Relaxed structures from a DFT study of these cases:
- a 2-atom Bi cluster on Si(111), with one CH3 on each top Si atom
- a single Bi adatom on Si(111), with one CH3 on each top Si atom
- a 3-atom Bi cluster on Si(111), with one CH3 on each top Si atom
- a 4-atom Bi cluster on Si(111), with one CH3 on each top Si atom
- a 5-atom Bi cluster on Si(111), with one CH3 on each top Si atom
- a 6-atom Bi cluster on Si(111), with one CH3 on each top Si atom

They can include metastable forms and reference structures, such as a clean host or a free molecule. Learned potentials proposed many of the starting structures, and made any amorphous part.

A slab (Bi3C9H36Si54, net moment 1 μB), relaxed in PBEsol with the first 27 atoms held:
102
Lattice="11.531 0 0 -5.7655 9.9861 0 0 0 29.4" pbc="T T F"
H 1.919 1.111 2
H 5.762 1.111 2
H 9.606 1.111 2
H -0.003 4.44 2
H 3.841 4.44 2
H 7.684 4.44 2
H -1.925 7.769 2
H 1.919 7.769 2
H 5.762 7.769 2
Si 1.919 1.111 3.496
Si 5.762 1.111 3.496
Si 9.606 1.111 3.496
Si -0.003 4.44 3.496
Si 3.841 4.44 3.496
Si 7.684 4.44 3.496
Si -1.925 7.769 3.496
Si 1.919 7.769 3.496
Si 5.762 7.769 3.496
Si 3.841 0.002 4.28
Si 7.684 0.002 4.28
Si 11.528 0.002 4.28
Si 1.919 3.33 4.28
Si 5.762 3.33 4.28
Si 9.606 3.33 4.28
Si -0.003 6.659 4.28
Si 3.841 6.659 4.28
Si 7.684 6.659 4.28
Si -0.002 0.002 6.625
Si 3.84 0.002 6.625
Si 7.684 0.002 6.625
Si 1.919 3.33 6.625
Si 5.763 3.33 6.625
Si 9.606 3.33 6.625
Si -0.003 6.659 6.625
Si 3.842 6.659 6.625
Si 7.685 6.659 6.625
Si -0.003 2.221 7.405
Si 3.841 2.221 7.406
Si 7.684 2.221 7.406
Si -1.924 5.549 7.406
Si 1.92 5.55 7.404
Si 5.763 5.55 7.406
Si -3.847 8.878 7.407
Si -0.004 8.879 7.403
Si 3.842 8.879 7.404
Si 1.922 5.551 9.75
Si -0.004 8.88 9.749
Si 3.843 8.88 9.75
Si -0.002 2.22 9.753
Si 3.842 2.221 9.752
Si 7.684 2.221 9.753
Si -1.925 5.55 9.754
Si 5.764 5.55 9.754
Si -3.847 8.878 9.755
Si 1.92 1.112 10.54
Si 5.763 1.111 10.541
Si 9.607 1.112 10.54
Si 0 4.441 10.536
Si 3.842 4.44 10.539
Si 7.685 4.44 10.542
Si -1.923 7.769 10.542
Si 1.919 7.771 10.531
Si 5.761 7.769 10.543
C 1.918 1.112 12.447
C 5.76 1.108 12.447
C 9.606 1.111 12.445
C 0.006 4.439 12.445
C 3.838 4.436 12.445
C 7.686 4.441 12.447
C -1.921 7.773 12.448
C 1.921 7.78 12.435
C 5.76 7.767 12.449
H 2.564 0.312 12.84
H 6.406 0.308 12.841
H 10.256 0.314 12.838
H 4.743 0.947 12.836
H 8.59 0.946 12.838
H 0.901 0.952 12.837
H 2.288 2.072 12.839
H 6.127 2.069 12.842
H 9.97 2.073 12.838
H 0.655 3.634 12.826
H 4.486 3.638 12.839
H 8.335 3.643 12.84
H -1.008 4.282 12.845
H 2.821 4.272 12.835
H 6.67 4.278 12.84
H 0.381 5.4 12.837
H 4.197 5.397 12.847
H 8.053 5.402 12.839
H -1.27 6.977 12.846
H 2.572 6.984 12.834
H 6.417 6.974 12.839
H -2.936 7.612 12.843
H 0.907 7.615 12.836
H 4.746 7.593 12.844
H -1.552 8.735 12.836
H 2.287 8.742 12.825
H 6.119 8.731 12.842
Bi 1.173 4.811 16.116
Bi 3.165 6.837 16.107
Bi 0.236 7.497 16.157

A slab (Bi3C9H36Si54, net moment 1 μB), relaxed in rev-vdW-DF2 with the first 27 atoms held:
102
Lattice="11.531 0 0 -5.7655 9.9861 0 0 0 29.4" pbc="T T F"
H 1.919 1.111 2
H 5.762 1.111 2
H 9.606 1.111 2
H -0.003 4.44 2
H 3.841 4.44 2
H 7.684 4.44 2
H -1.925 7.769 2
H 1.919 7.769 2
H 5.762 7.769 2
Si 1.919 1.111 3.496
Si 5.762 1.111 3.496
Si 9.606 1.111 3.496
Si -0.003 4.44 3.496
Si 3.841 4.44 3.496
Si 7.684 4.44 3.496
Si -1.925 7.769 3.496
Si 1.919 7.769 3.496
Si 5.762 7.769 3.496
Si 3.841 0.002 4.28
Si 7.684 0.002 4.28
Si 11.528 0.002 4.28
Si 1.919 3.33 4.28
Si 5.762 3.33 4.28
Si 9.606 3.33 4.28
Si -0.003 6.659 4.28
Si 3.841 6.659 4.28
Si 7.684 6.659 4.28
Si -0.002 0.002 6.635
Si 3.839 0.002 6.635
Si 7.684 0.002 6.636
Si 1.919 3.329 6.636
Si 5.763 3.33 6.637
Si 9.606 3.33 6.637
Si -0.003 6.659 6.636
Si 3.842 6.659 6.636
Si 7.684 6.659 6.637
Si -0.003 2.22 7.429
Si 3.841 2.22 7.429
Si 7.684 2.221 7.431
Si -1.925 5.549 7.428
Si 1.92 5.548 7.424
Si 5.763 5.549 7.429
Si -3.847 8.878 7.431
Si -0.005 8.879 7.425
Si 3.842 8.879 7.426
Si -0.003 2.219 9.786
Si 3.842 2.22 9.787
Si 7.684 2.221 9.789
Si 1.921 5.549 9.779
Si 5.764 5.55 9.787
Si -1.927 5.55 9.785
Si -3.847 8.879 9.789
Si -0.005 8.88 9.78
Si 3.843 8.88 9.781
Si 1.919 1.112 10.583
Si 5.763 1.11 10.583
Si 9.606 1.111 10.583
Si -0.002 4.441 10.572
Si 3.841 4.44 10.578
Si 7.685 4.44 10.584
Si -1.924 7.769 10.581
Si 1.919 7.771 10.562
Si 5.761 7.768 10.582
C 1.918 1.114 12.5
C 5.761 1.105 12.5
C 9.605 1.108 12.499
C 0.005 4.444 12.489
C 3.836 4.438 12.492
C 7.686 4.442 12.5
C -1.92 7.769 12.497
C 1.919 7.774 12.473
C 5.756 7.767 12.498
H 2.552 0.307 12.895
H 6.396 0.298 12.893
H 10.243 0.304 12.893
H 0.901 0.968 12.892
H 4.744 0.955 12.891
H 8.59 0.957 12.893
H 2.3 2.067 12.893
H 6.138 2.058 12.897
H 9.981 2.063 12.894
H 0.642 3.634 12.875
H 4.471 3.634 12.891
H 8.322 3.637 12.895
H -1.008 4.302 12.892
H 2.818 4.289 12.882
H 6.67 4.293 12.894
H 0.392 5.398 12.876
H 4.207 5.392 12.894
H 8.065 5.396 12.893
H -1.283 6.964 12.892
H 2.557 6.97 12.869
H 6.398 6.966 12.893
H -2.935 7.622 12.893
H 0.905 7.62 12.871
H 4.74 7.608 12.889
H -1.538 8.722 12.889
H 2.296 8.727 12.871
H 6.126 8.723 12.895
Bi 1.238 4.869 16.187
Bi 3.244 6.922 16.181
Bi 0.275 7.576 16.22

A slab (Bi3C9H36Si54, net moment 1 μB), relaxed in PBEsol with the first 27 atoms held:
102
Lattice="11.531 0 0 -5.7655 9.9861 0 0 0 29.4" pbc="T T F"
H 1.919 1.111 2
H 5.762 1.111 2
H 9.606 1.111 2
H -0.003 4.44 2
H 3.841 4.44 2
H 7.684 4.44 2
H -1.925 7.769 2
H 1.919 7.769 2
H 5.762 7.769 2
Si 1.919 1.111 3.496
Si 5.762 1.111 3.496
Si 9.606 1.111 3.496
Si -0.003 4.44 3.496
Si 3.841 4.44 3.496
Si 7.684 4.44 3.496
Si -1.925 7.769 3.496
Si 1.919 7.769 3.496
Si 5.762 7.769 3.496
Si 3.841 0.002 4.28
Si 7.684 0.002 4.28
Si 11.528 0.002 4.28
Si 1.919 3.33 4.28
Si 5.762 3.33 4.28
Si 9.606 3.33 4.28
Si -0.003 6.659 4.28
Si 3.841 6.659 4.28
Si 7.684 6.659 4.28
Si 3.84 0.002 6.625
Si 7.684 0.001 6.625
Si 11.528 0.002 6.625
Si 1.919 3.33 6.625
Si 5.762 3.33 6.625
Si 9.606 3.33 6.625
Si -0.003 6.659 6.625
Si 3.841 6.659 6.625
Si 7.684 6.659 6.625
Si -0.003 2.221 7.406
Si 3.84 2.221 7.406
Si 7.684 2.22 7.405
Si -1.925 5.549 7.405
Si 1.919 5.549 7.405
Si 5.762 5.55 7.405
Si -3.847 8.878 7.405
Si -0.004 8.878 7.406
Si 3.84 8.878 7.405
Si -0.003 2.221 9.753
Si 3.841 2.22 9.753
Si 7.685 2.22 9.752
Si -1.924 5.549 9.752
Si 1.919 5.55 9.753
Si 5.764 5.55 9.752
Si -3.847 8.879 9.751
Si -0.002 8.878 9.753
Si 3.84 8.879 9.752
Si 1.919 1.111 10.541
Si 5.763 1.111 10.54
Si 9.606 1.111 10.54
Si -0.002 4.44 10.54
Si 3.841 4.44 10.538
Si 7.685 4.439 10.538
Si -1.925 7.768 10.537
Si 1.92 7.768 10.541
Si 5.762 7.769 10.538
C 1.917 1.109 12.447
C 5.76 1.11 12.446
C 9.605 1.112 12.445
C -0.004 4.441 12.446
C 3.841 4.442 12.445
C 7.682 4.433 12.443
C -1.931 7.765 12.444
C 1.917 7.769 12.446
C 5.757 7.773 12.444
H 2.563 0.308 12.839
H 6.416 0.318 12.839
H 10.254 0.315 12.84
H 0.9 0.948 12.838
H 4.744 0.935 12.835
H 8.588 0.949 12.837
H 2.286 2.068 12.841
H 6.115 2.074 12.841
H 9.97 2.074 12.838
H 0.639 3.639 12.84
H 4.494 3.645 12.837
H 8.335 3.638 12.837
H -1.021 4.286 12.838
H 2.827 4.277 12.84
H 6.665 4.259 12.831
H 0.37 5.4 12.837
H 4.208 5.405 12.835
H 8.033 5.395 12.848
H -1.29 6.96 12.838
H 2.567 6.973 12.842
H 6.407 6.978 12.845
H -2.952 7.606 12.828
H 0.9 7.605 12.836
H 4.741 7.607 12.835
H -1.562 8.723 12.841
H 2.281 8.732 12.839
H 6.12 8.736 12.837
Bi 5.644 5.401 15.974
Bi -3.594 7.341 16.085
Bi 6.304 6.809 18.355

A slab (Bi3C9H36Si54, net moment 1 μB), relaxed in rev-vdW-DF2 with the first 27 atoms held:
102
Lattice="11.531 0 0 -5.7655 9.9861 0 0 0 29.4" pbc="T T F"
H 1.919 1.111 2
H 5.762 1.111 2
H 9.606 1.111 2
H -0.003 4.44 2
H 3.841 4.44 2
H 7.684 4.44 2
H -1.925 7.769 2
H 1.919 7.769 2
H 5.762 7.769 2
Si 1.919 1.111 3.496
Si 5.762 1.111 3.496
Si 9.606 1.111 3.496
Si -0.003 4.44 3.496
Si 3.841 4.44 3.496
Si 7.684 4.44 3.496
Si -1.925 7.769 3.496
Si 1.919 7.769 3.496
Si 5.762 7.769 3.496
Si 3.841 0.002 4.28
Si 7.684 0.002 4.28
Si 11.528 0.002 4.28
Si 1.919 3.33 4.28
Si 5.762 3.33 4.28
Si 9.606 3.33 4.28
Si -0.003 6.659 4.28
Si 3.841 6.659 4.28
Si 7.684 6.659 4.28
Si 3.841 0.002 6.636
Si 7.684 0.002 6.635
Si 11.527 0.002 6.636
Si 1.918 3.33 6.637
Si 5.762 3.33 6.636
Si 9.606 3.329 6.636
Si -0.003 6.659 6.636
Si 3.84 6.659 6.636
Si 7.684 6.659 6.636
Si -0.003 2.221 7.431
Si 3.84 2.22 7.429
Si 7.684 2.22 7.428
Si -1.925 5.549 7.427
Si 1.918 5.55 7.429
Si 5.762 5.549 7.427
Si -3.847 8.879 7.427
Si -0.003 8.878 7.429
Si 3.839 8.879 7.428
Si -0.003 2.22 9.788
Si 3.84 2.219 9.787
Si 7.685 2.22 9.785
Si -1.923 5.549 9.783
Si 1.918 5.55 9.786
Si 5.763 5.549 9.783
Si -3.846 8.879 9.783
Si 0 8.879 9.786
Si 3.839 8.88 9.784
Si 1.919 1.11 10.583
Si 5.763 1.112 10.583
Si 9.606 1.111 10.583
Si -0.003 4.44 10.583
Si 3.84 4.439 10.575
Si 7.686 4.44 10.575
Si -1.923 7.768 10.573
Si 1.92 7.768 10.583
Si 5.761 7.77 10.573
C 1.917 1.106 12.5
C 5.758 1.111 12.499
C 9.604 1.111 12.499
C -0.006 4.443 12.499
C 3.839 4.444 12.492
C 7.681 4.435 12.489
C -1.935 7.763 12.489
C 1.917 7.769 12.499
C 5.759 7.77 12.487
H 2.553 0.299 12.893
H 6.405 0.315 12.894
H 10.242 0.308 12.894
H 4.743 0.948 12.889
H 0.901 0.956 12.892
H 8.588 0.96 12.89
H 2.296 2.059 12.896
H 6.123 2.071 12.894
H 9.98 2.067 12.892
H 0.625 3.634 12.895
H 4.482 3.644 12.887
H 8.322 3.636 12.888
H -1.023 4.301 12.891
H 2.825 4.291 12.888
H 6.664 4.275 12.875
H 0.378 5.395 12.892
H 4.213 5.403 12.879
H 8.043 5.392 12.892
H -1.31 6.952 12.888
H 2.555 6.966 12.896
H 6.4 6.97 12.883
H -2.957 7.618 12.867
H 0.9 7.617 12.89
H 4.745 7.613 12.883
H -1.556 8.714 12.891
H 2.291 8.724 12.893
H 6.132 8.725 12.885
Bi 5.621 5.396 16.036
Bi -3.606 7.364 16.134
Bi 6.298 6.813 18.435

A slab (Bi4C9H36Si54), relaxed in r2SCAN+rVV10 with the first 27 atoms held:
103
Lattice="11.531 0 0 -5.7655 9.9861 0 0 0 29.4" pbc="T T F"
H 1.919 1.111 2
H 5.762 1.111 2
H 9.606 1.111 2
H -0.003 4.44 2
H 3.841 4.44 2
H 7.684 4.44 2
H -1.925 7.769 2
H 1.919 7.769 2
H 5.762 7.769 2
Si 1.919 1.111 3.496
Si 5.762 1.111 3.496
Si 9.606 1.111 3.496
Si -0.003 4.44 3.496
Si 3.841 4.44 3.496
Si 7.684 4.44 3.496
Si -1.925 7.769 3.496
Si 1.919 7.769 3.496
Si 5.762 7.769 3.496
Si 3.841 0.002 4.28
Si 7.684 0.002 4.28
Si 11.528 0.002 4.28
Si 1.919 3.33 4.28
Si 5.762 3.33 4.28
Si 9.606 3.33 4.28
Si -0.003 6.659 4.28
Si 3.841 6.659 4.28
Si 7.684 6.659 4.28
Si 3.84 -0.001 6.627
Si 7.684 0.001 6.629
Si 11.528 0.001 6.629
Si 1.918 3.33 6.628
Si 5.763 3.33 6.628
Si 9.606 3.33 6.629
Si -3.845 6.66 6.627
Si -0.004 6.66 6.627
Si 3.841 6.66 6.628
Si -0.003 2.22 7.413
Si 3.84 2.218 7.407
Si 7.684 2.22 7.413
Si -1.925 5.55 7.412
Si 1.917 5.551 7.407
Si 5.764 5.551 7.407
Si -3.847 8.878 7.416
Si -0.003 8.878 7.414
Si 3.841 8.878 7.413
Si -0.003 2.219 9.763
Si 3.84 2.217 9.754
Si 7.684 2.22 9.762
Si -1.924 5.551 9.762
Si 1.916 5.552 9.754
Si 5.766 5.552 9.754
Si -3.847 8.879 9.767
Si -0.004 8.879 9.764
Si 3.842 8.878 9.764
Si -0.003 4.439 10.547
Si 3.841 4.44 10.524
Si 7.685 4.441 10.547
Si 1.919 7.769 10.55
Si 1.92 1.113 10.556
Si 5.761 1.113 10.551
Si 9.606 1.111 10.554
Si -1.925 7.769 10.555
Si 5.762 7.767 10.555
C 3.84 4.432 12.423
C 1.921 1.117 12.463
C 5.76 1.119 12.458
C 9.604 1.111 12.461
C -0.001 4.443 12.454
C 7.675 4.443 12.454
C -1.924 7.77 12.462
C 1.924 7.762 12.456
C 5.758 7.758 12.463
H 6.175 2.054 12.842
H 0.619 3.636 12.849
H 4.455 3.617 12.812
H -1.011 4.318 12.85
H 2.83 4.295 12.815
H 6.657 4.332 12.834
H 0.395 5.386 12.837
H 4.231 5.366 12.832
H 2.543 6.947 12.84
H 2.529 0.299 12.856
H 6.36 0.298 12.855
H 10.216 0.297 12.852
H 0.909 1 12.855
H 4.747 1.018 12.853
H 8.592 0.987 12.85
H 10.002 2.049 12.852
H 2.326 2.052 12.855
H 8.273 3.621 12.852
H 8.08 5.376 12.85
H 6.364 6.938 12.852
H -1.305 6.961 12.854
H -2.935 7.639 12.853
H 0.914 7.631 12.851
H 4.745 7.636 12.852
H -1.533 8.712 12.851
H 2.321 8.698 12.853
H 6.16 8.692 12.86
Bi 2.032 5.393 15.842
Bi 5.604 3.542 15.884
Bi 4.742 6.265 16.54
Bi 2.89 2.692 16.587

A slab (Bi4C9H36Si54), relaxed in r2SCAN+rVV10 with the first 27 atoms held:
103
Lattice="11.531 0 0 -5.7655 9.9861 0 0 0 29.4" pbc="T T F"
H 1.919 1.111 2
H 5.762 1.111 2
H 9.606 1.111 2
H -0.003 4.44 2
H 3.841 4.44 2
H 7.684 4.44 2
H -1.925 7.769 2
H 1.919 7.769 2
H 5.762 7.769 2
Si 1.919 1.111 3.496
Si 5.762 1.111 3.496
Si 9.606 1.111 3.496
Si -0.003 4.44 3.496
Si 3.841 4.44 3.496
Si 7.684 4.44 3.496
Si -1.925 7.769 3.496
Si 1.919 7.769 3.496
Si 5.762 7.769 3.496
Si 3.841 0.002 4.28
Si 7.684 0.002 4.28
Si 11.528 0.002 4.28
Si 1.919 3.33 4.28
Si 5.762 3.33 4.28
Si 9.606 3.33 4.28
Si -0.003 6.659 4.28
Si 3.841 6.659 4.28
Si 7.684 6.659 4.28
Si 3.839 0.002 6.632
Si 7.682 -0.001 6.629
Si 11.526 0.002 6.631
Si 1.917 3.331 6.631
Si 5.76 3.33 6.63
Si 9.605 3.33 6.63
Si -0.002 6.661 6.629
Si 3.837 6.661 6.629
Si 7.683 6.66 6.63
Si -0.005 2.221 7.414
Si 3.839 2.221 7.414
Si 7.682 2.218 7.405
Si 1.917 5.55 7.415
Si -1.924 5.552 7.405
Si 5.758 5.552 7.405
Si -3.849 8.879 7.414
Si -0.005 8.879 7.415
Si 3.839 8.879 7.414
Si -0.005 2.223 9.767
Si 3.838 2.222 9.768
Si 7.681 2.218 9.753
Si -1.923 5.554 9.753
Si 1.916 5.551 9.768
Si 5.755 5.554 9.753
Si -3.85 8.88 9.767
Si -0.006 8.881 9.768
Si 3.839 8.88 9.768
Si 7.681 4.442 10.512
Si 1.916 1.113 10.554
Si 5.761 1.114 10.554
Si 9.602 1.115 10.552
Si -0.008 4.443 10.553
Si 3.84 4.442 10.552
Si -1.929 7.769 10.552
Si 1.916 7.771 10.554
Si 5.76 7.769 10.554
C 7.68 4.441 12.409
C 1.915 1.112 12.461
C 5.764 1.114 12.461
C 9.592 1.121 12.46
C -0.012 4.445 12.461
C 3.848 4.447 12.46
C -1.932 7.756 12.46
C 1.914 7.771 12.461
C 5.757 7.764 12.461
H 0.903 0.987 12.85
H 8.575 1.005 12.84
H 8.328 3.657 12.806
H 6.677 4.27 12.803
H 4.25 5.387 12.844
H 8.033 5.394 12.807
H -1.32 6.936 12.842
H -2.944 7.627 12.848
H 0.901 7.649 12.849
H 4.743 7.645 12.848
H 2.527 0.298 12.852
H 6.38 0.302 12.851
H 10.196 0.303 12.858
H 4.753 0.985 12.853
H 2.312 2.05 12.854
H 6.158 2.053 12.857
H 9.992 2.057 12.854
H 0.603 3.634 12.855
H 4.462 3.635 12.853
H -1.023 4.319 12.853
H 2.837 4.326 12.855
H 0.384 5.385 12.852
H 6.364 6.947 12.856
H 2.525 6.956 12.854
H -1.533 8.69 12.861
H 2.313 8.708 12.853
H 6.159 8.699 12.857
Bi 7.975 2.749 16.016
Bi 6.081 5.045 16.021
Bi -2.515 5.537 16.011
Bi 7.699 4.445 18.451

A slab (Bi4C9H36Si54), relaxed in r2SCAN+rVV10 with the first 27 atoms held:
103
Lattice="11.531 0 0 -5.7655 9.9861 0 0 0 29.4" pbc="T T F"
H 1.919 1.111 2
H 5.762 1.111 2
H 9.606 1.111 2
H -0.003 4.44 2
H 3.841 4.44 2
H 7.684 4.44 2
H -1.925 7.769 2
H 1.919 7.769 2
H 5.762 7.769 2
Si 1.919 1.111 3.496
Si 5.762 1.111 3.496
Si 9.606 1.111 3.496
Si -0.003 4.44 3.496
Si 3.841 4.44 3.496
Si 7.684 4.44 3.496
Si -1.925 7.769 3.496
Si 1.919 7.769 3.496
Si 5.762 7.769 3.496
Si 3.841 0.002 4.28
Si 7.684 0.002 4.28
Si 11.528 0.002 4.28
Si 1.919 3.33 4.28
Si 5.762 3.33 4.28
Si 9.606 3.33 4.28
Si -0.003 6.659 4.28
Si 3.841 6.659 4.28
Si 7.684 6.659 4.28
Si 3.84 0.002 6.63
Si 7.683 0.002 6.628
Si 11.528 0.001 6.628
Si 1.921 3.332 6.628
Si 5.76 3.332 6.628
Si 9.606 3.331 6.628
Si -0.004 6.659 6.63
Si 3.84 6.657 6.628
Si 7.684 6.659 6.63
Si -0.001 2.223 7.405
Si 3.84 2.221 7.415
Si 7.681 2.223 7.406
Si -1.926 5.55 7.414
Si 1.918 5.55 7.415
Si 5.762 5.55 7.415
Si -3.847 8.878 7.414
Si -0.004 8.878 7.415
Si 3.84 8.875 7.405
Si 0.001 2.224 9.752
Si 3.84 2.221 9.767
Si 7.679 2.224 9.752
Si -1.926 5.55 9.766
Si 1.917 5.55 9.767
Si 5.762 5.551 9.767
Si -3.847 8.879 9.766
Si -0.004 8.878 9.766
Si 3.84 8.874 9.752
Si 9.605 1.112 10.514
Si 1.916 1.112 10.554
Si 5.764 1.112 10.554
Si -0.005 4.439 10.553
Si 3.84 4.441 10.555
Si 7.684 4.439 10.554
Si -1.926 7.769 10.555
Si 1.919 7.77 10.554
Si 5.761 7.771 10.554
C 9.603 1.112 12.411
C 1.908 1.113 12.461
C 5.771 1.118 12.461
C -0.006 4.427 12.461
C 3.837 4.44 12.462
C 7.682 4.433 12.461
C -1.928 7.768 12.461
C 1.921 7.774 12.461
C 5.748 7.776 12.461
H 10.242 0.321 12.809
H 0.894 0.99 12.848
H 8.598 0.954 12.806
H 6.163 2.062 12.844
H 9.968 2.062 12.808
H 0.603 3.605 12.843
H 6.67 4.309 12.85
H 4.732 7.653 12.841
H 2.518 0.299 12.857
H 6.393 0.312 12.857
H 4.761 0.988 12.857
H 2.306 2.052 12.853
H 4.453 3.629 12.854
H 8.295 3.619 12.852
H -1.017 4.304 12.854
H 2.825 4.311 12.85
H 0.399 5.359 12.86
H 4.23 5.38 12.854
H 8.08 5.37 12.856
H -1.31 6.959 12.853
H 2.536 6.961 12.853
H 6.357 6.962 12.86
H -2.939 7.637 12.85
H 0.91 7.649 12.853
H -1.537 8.709 12.854
H 2.317 8.713 12.852
H 6.141 8.715 12.856
Bi 8.103 1.926 16.015
Bi -0.454 2.02 16
Bi 3.906 9.383 16.013
Bi 9.63 1.119 18.445

A slab (Bi4C9H36Si54), relaxed in PBEsol with the first 27 atoms held:
103
Lattice="11.531 0 0 -5.7655 9.9861 0 0 0 29.4" pbc="T T F"
H 1.919 1.111 2
H 5.762 1.111 2
H 9.606 1.111 2
H -0.003 4.44 2
H 3.841 4.44 2
H 7.684 4.44 2
H -1.925 7.769 2
H 1.919 7.769 2
H 5.762 7.769 2
Si 1.919 1.111 3.496
Si 5.762 1.111 3.496
Si 9.606 1.111 3.496
Si -0.003 4.44 3.496
Si 3.841 4.44 3.496
Si 7.684 4.44 3.496
Si -1.925 7.769 3.496
Si 1.919 7.769 3.496
Si 5.762 7.769 3.496
Si 3.841 0.002 4.28
Si 7.684 0.002 4.28
Si 11.528 0.002 4.28
Si 1.919 3.33 4.28
Si 5.762 3.33 4.28
Si 9.606 3.33 4.28
Si -0.003 6.659 4.28
Si 3.841 6.659 4.28
Si 7.684 6.659 4.28
Si 3.841 0 6.625
Si 7.684 0.002 6.625
Si 11.528 0.002 6.625
Si 1.919 3.33 6.625
Si 5.762 3.33 6.625
Si 9.606 3.33 6.625
Si -3.846 6.66 6.625
Si -0.004 6.66 6.625
Si 3.841 6.66 6.625
Si -0.003 2.221 7.407
Si 3.84 2.219 7.403
Si 7.684 2.221 7.406
Si -1.925 5.55 7.406
Si 1.918 5.55 7.403
Si 5.763 5.55 7.403
Si -3.847 8.879 7.408
Si -0.003 8.879 7.407
Si 3.841 8.878 7.406
Si 3.84 2.22 9.748
Si 1.918 5.551 9.748
Si 5.764 5.552 9.748
Si -0.003 2.22 9.754
Si 7.684 2.221 9.753
Si -1.925 5.55 9.754
Si -3.847 8.879 9.756
Si -0.003 8.879 9.755
Si 3.841 8.878 9.754
Si 1.92 1.113 10.544
Si 5.762 1.113 10.541
Si 9.606 1.111 10.541
Si -0.002 4.44 10.539
Si 3.842 4.44 10.526
Si 7.683 4.44 10.539
Si -1.925 7.769 10.542
Si 1.919 7.768 10.54
Si 5.762 7.768 10.543
C 5.759 1.117 12.448
C 9.604 1.111 12.447
C 0 4.443 12.446
C 3.841 4.436 12.428
C 7.68 4.441 12.446
C -1.925 7.77 12.447
C 1.919 7.764 12.447
C 5.76 7.762 12.45
C 1.92 1.113 12.45
H 2.563 0.309 12.842
H 6.397 0.311 12.844
H 10.253 0.312 12.839
H 8.588 0.948 12.838
H 0.903 0.955 12.842
H 4.741 0.972 12.841
H 2.293 2.07 12.848
H 6.14 2.076 12.837
H 9.971 2.072 12.839
H 0.655 3.649 12.84
H 4.493 3.639 12.821
H 8.319 3.635 12.841
H -1.014 4.278 12.842
H 2.827 4.264 12.823
H 6.66 4.29 12.837
H 0.366 5.407 12.834
H 4.203 5.395 12.832
H 8.056 5.399 12.84
H -1.27 6.976 12.841
H 2.571 6.966 12.838
H 6.405 6.959 12.841
H -2.94 7.601 12.84
H 0.904 7.598 12.839
H 4.744 7.601 12.843
H -1.565 8.734 12.839
H 2.285 8.725 12.842
H 6.131 8.72 12.846
Bi 2.059 5.375 15.928
Bi 5.574 3.543 15.964
Bi 4.731 6.229 16.708
Bi 2.898 2.713 16.757

A slab (Bi4C9H36Si54), relaxed in rev-vdW-DF2 with the first 27 atoms held:
103
Lattice="11.531 0 0 -5.7655 9.9861 0 0 0 29.4" pbc="T T F"
H 1.919 1.111 2
H 5.762 1.111 2
H 9.606 1.111 2
H -0.003 4.44 2
H 3.841 4.44 2
H 7.684 4.44 2
H -1.925 7.769 2
H 1.919 7.769 2
H 5.762 7.769 2
Si 1.919 1.111 3.496
Si 5.762 1.111 3.496
Si 9.606 1.111 3.496
Si -0.003 4.44 3.496
Si 3.841 4.44 3.496
Si 7.684 4.44 3.496
Si -1.925 7.769 3.496
Si 1.919 7.769 3.496
Si 5.762 7.769 3.496
Si 3.841 0.002 4.28
Si 7.684 0.002 4.28
Si 11.528 0.002 4.28
Si 1.919 3.33 4.28
Si 5.762 3.33 4.28
Si 9.606 3.33 4.28
Si -0.003 6.659 4.28
Si 3.841 6.659 4.28
Si 7.684 6.659 4.28
Si 3.84 0 6.635
Si 7.684 0.002 6.637
Si 11.528 0.002 6.637
Si 1.918 3.33 6.636
Si 5.763 3.33 6.636
Si 9.606 3.33 6.637
Si -3.846 6.661 6.635
Si -0.004 6.66 6.635
Si 3.841 6.66 6.636
Si -0.003 2.22 7.43
Si 3.84 2.218 7.423
Si 7.684 2.221 7.429
Si -1.925 5.55 7.428
Si 1.917 5.551 7.423
Si 5.764 5.551 7.423
Si -3.847 8.879 7.432
Si -0.003 8.878 7.429
Si 3.841 8.879 7.43
Si -0.003 2.219 9.787
Si 3.839 2.218 9.778
Si 7.685 2.22 9.786
Si -1.924 5.551 9.786
Si 1.916 5.552 9.777
Si 5.766 5.553 9.777
Si -3.847 8.879 9.791
Si -0.004 8.879 9.788
Si 3.842 8.879 9.787
Si 1.92 1.113 10.585
Si 5.761 1.113 10.579
Si 9.606 1.111 10.584
Si -0.003 4.439 10.575
Si 3.841 4.441 10.552
Si 7.684 4.441 10.576
Si -1.925 7.769 10.585
Si 1.919 7.769 10.578
Si 5.762 7.767 10.584
C 1.921 1.117 12.502
C 5.759 1.118 12.496
C 9.604 1.111 12.501
C -0.002 4.443 12.492
C 3.841 4.434 12.461
C 7.677 4.443 12.492
C -1.924 7.77 12.501
C 1.924 7.763 12.494
C 5.759 7.759 12.501
H 2.554 0.31 12.898
H 6.385 0.306 12.895
H 10.242 0.307 12.895
H 0.905 0.974 12.897
H 4.742 0.99 12.892
H 8.588 0.961 12.893
H 2.305 2.069 12.897
H 6.153 2.069 12.883
H 9.982 2.066 12.895
H 0.642 3.644 12.888
H 4.481 3.63 12.854
H 8.3 3.631 12.892
H -1.016 4.291 12.89
H 2.827 4.272 12.857
H 6.655 4.306 12.878
H 0.373 5.401 12.879
H 4.212 5.385 12.869
H 8.061 5.394 12.89
H 6.39 6.949 12.894
H -1.28 6.971 12.896
H 2.566 6.959 12.882
H -2.939 7.614 12.895
H 0.91 7.607 12.891
H 4.742 7.611 12.894
H -1.553 8.728 12.893
H 2.3 8.716 12.893
H 6.14 8.71 12.901
Bi 5.605 3.533 15.997
Bi 2.04 5.387 15.96
Bi 4.747 6.254 16.711
Bi 2.893 2.688 16.757
